{"compound": "Zr3MoSi4", "space_group": "Pm", "system": "in the Ti3MoSi4 lattice", "method": "DFT-PBEsol", "mean density of states in a window of roughly ±0.2 eV centred on E_F [states/eV per atom]": 0.510}
{"compound": "NbSi2C3", "space_group": "I-4m2", "method": "DFT-PBEsol", "mean density of states in a window of roughly ±0.2 eV centred on E_F [states/eV per atom]": 0.420}